compound; functional; remark; result
Ru(PF2)2(PF3)2(ads) → Ru(PF2)(PF3)2(ads) + PF2(ads) on Ru(0001); RPBE//rev-vdW-DF2; -; activation barrier from the adsorbed reactant 0.20 eV
the reaction cyclo[CH2CH2CH2CH2CH2CH2]* → cyclo[CH2CH2CH2CH2CH2CH]* + H* on Ir(211); r²SCAN+rVV10//rev-vdW-DF2; the same calculation in rev-vdW-DF2 missed its lab check; "activation barrier from the adsorbed reactant 0.25 eV; energy of the transition state relative to the gas-phase reactant -0.80 eV"
the reaction Si3H8* → SiH3SiH2* + SiH3* on Si-terminated CoSi2(111); r²SCAN+rVV10//rev-vdW-DF2; "the same calculation in rev-vdW-DF2 missed its lab check; an adsorbed state has a lower form, perhaps behind a barrier"; activation barrier from the adsorbed reactant 0.73 eV
the reaction MoO2(C2H4)I* → MoO2I* + C2H4* on Mo(110); r²SCAN+rVV10//rev-vdW-DF2; the same calculation in rev-vdW-DF2 missed its lab check; activation barrier from the adsorbed reactant 0.70 eV
BBB* → B2* + B* on Rh(111); RPBE//rev-vdW-DF2; -; activation barrier from the adsorbed reactant 0.62 eV
SiH2* ⟶ SiH* + H* at the Si-terminated (011) facet of PtSi (lattice constants b < a < c); rev-vdW-DF2; this method missed its lab check; activation barrier from the adsorbed reactant 0.61 eV